Task: estimate the rSCAN result for tetragonal Ca2PbP2 (P-4m2) (remark: doubtful).
Answer: electron effective mass 0.50 m_0

Task: estimate the DFT-PBEsol result for rock-salt GeC (-3% biaxial strain in the (001) plane).
Answer: theoretical band-gap energy 0.00 eV

Q: What does B3LYP give for zinc-blende ZnS (F-43m)?
A: The theoretical band-gap energy is 3.63 eV.
Experimentally, it has a band gap of 3.6 eV (sphalerite, at Γ).

Task: estimate the PBE+U result for Rb4MnO4 (P-1).
Answer: enthalpy of formation -1.65 eV atom⁻¹